Simulation summary

GGA-PBEsol run on LaRu3B2 (P6/mmm) finished: near-Fermi-level density of states (DOS, window half-width ≈ 0.4 eV) = 0.746 states/eV per atom, VRH shear modulus G = 104.3 GPa, E_VRH = 271.8 GPa, elastic stiffness constant C11 = 375.1 GPa, elastic stiffness constant C12 = 175.3 GPa, elastic stiffness constant C13 = 148.6 GPa